Calculated properties

formula  system  functional  remark  C_Q (e²qQ/h) of ¹¹⁵In [MHz]  EFG tensor asymmetry
amorphous InGaZnO₄ generated with a cooling rate of 3 K/ps  In atom (bonded to 5 O; to 6 O without the defect; 3.93 Å from the defect) at an O vacancy holding two H (charge 0; as two H on metals; the missing O was bonded to 1 In, 1 Ga and 1 Zn; nearest metals Zn at 2.1 Å, In at 2.1 Å, Zn at 2.7 Å, Ga at 3.0 Å and Ga at 3.1 Å)  r²SCAN  such values missed their lab check, which had only other elements; a learned potential made the glass; the sign means little, as η is near 1  -299  0.92